First-principles data

[rMS-RPBEl] monoclinic ordered Sr0.5Ca0.5Zn2Bi2 [C2/m] (remark: doubtful: it includes the strain energy of another functional's geometry): ΔH_mix relative to CaZn2Bi2 (P-3m1) and SrZn2Bi2 (P-3m1) = 2.506 meV atom⁻¹